| crystal | case | theory | remark | result |
|---|---|---|---|---|
| bare Ta(110) surface | surface Ta atom (bonded to H and 10 Ta; level with the adsorbate-free surface's top heavy atom; one of 2 alike) beside reacted HF (split into F (on Ta) and H (on Ta)), areal coverage of 0.81 per square nanometer | RPBE ΔSCF on r2SCAN+rVV10 geometries | its lab check passed, but had no case like this; other products may be lower | Ta 4f7/2 binding energy (referenced to the Fermi level, calibrated to one measured line) 21.90 eV; ΔBE(Ta 4f7/2) vs. the substrate peak 0.33 eV |
| bare, distorted (100) surface of cubic TaN | surface Ta atom (bonded to 5 N, and to C of the adsorbate; 0.5 Å below the adsorbate-free surface's top heavy atom; one of 4 alike) beside intact adsorbed MgCp2, areal coverage of 0.65 per square nanometer | PBEsol ΔSCF on r2SCAN+rVV10 geometries | its lab check passed, but had no case like this; the thin slab distorts; the surface is metastable, as it has a lower form; partly dissociated, with a bond stretched by over 18%; the slab is probably too thin, so it may be 0.4 eV off; its calibration, in a metal, may not carry over | Ta 4f7/2 binding energy (referenced to the Fermi level, calibrated to one measured line) 23.54 eV |